{"compound": "Bi1 Ga2 Ir1 O8", "space_group": "Cmmm, #65", "method": "DFT (r2SCAN)", "net spin moment [Bohr magnetons per atom]": 0.0}
{"compound": "Ba4 Ga3 Ir1", "space_group": "Pmm2, #25", "method": "DFT (r2SCAN)", "E_form [eV atom⁻¹]": -0.4}
{"compound": "CaGeSi", "space_group": "R3m", "method": "DFT (r2SCAN)", "E_form [eV atom⁻¹]": -0.5}
{"compound": "K1 Nb1 S6", "space_group": "Cc, #9", "method": "DFT (r2SCAN)", "mean Bader atomic volume of potassium [Å³]": 21.7, "mean Bader atomic volume of niobium [Å³]": 11.6, "mean Bader atomic volume of sulfur [Å³]": 26.5}
{"compound": "Ga1 Hf1 W1", "space_group": "Pmmn, #59", "method": "DFT (r2SCAN)", "average net Bader charge per Hf atom [e]": 1.34, "average net Bader charge per W atom [e]": -0.17, "average net Bader charge per Ga atom [e]": -1.16}
{"compound": "Am2 At1 Cl8 Cs5 S4", "space_group": "Immm, #71", "method": "r2SCAN+rVV10", "net spin moment [Bohr magnetons per atom]": 0.0}
{"compound": "FePt3O8", "space_group": "P63mc", "method": "DFT (r2SCAN)", "closest Fe–O contact distance [Å]": 1.97, "closest Pt–O contact distance [Å]": 1.99}
{"compound": "Sr2NiPd2", "space_group": "Immm", "method": "DFT (r2SCAN)", "magnitude of CQ(Ni) [MHz]": 4.47, "highest-frequency Ni NQR line [MHz]": 2.31, "Vzz(Pd) [×10²¹ V/m²]": -9.72, "EFG asymmetry parameter η at the Pd site": 1, "magnitude of CQ(Pd) [MHz]": 155, "highest-frequency Pd NQR line [MHz]": 41.1}
{"compound": "AgAlS2 (silver aluminum sulfide)", "space_group": "Pna21, #33", "method": "DFT (r2SCAN)", "conduction-band effective mass [m_e]": 0.25}
{"compound": "K2SnF6 (potassium hexafluorostannate)", "space_group": "P42/mnm, #136", "method": "DFT (r2SCAN)", "theoretical minimum direct band gap with spin-orbit coupling [eV]": 6.43}
{"compound": "Mn1 Pd4 Pt2", "space_group": "P1, #1", "method": "DFT (r2SCAN)", "electronic density of states N(EF) with SO coupling [per eV per atom]": 1.20}
{"compound": "Fe1 K1 S3 Ti1", "space_group": "Cmcm, #63", "method": "DFT (r2SCAN)", "spacing between the uppermost valence band and the next one of like spin [eV]": 0.01}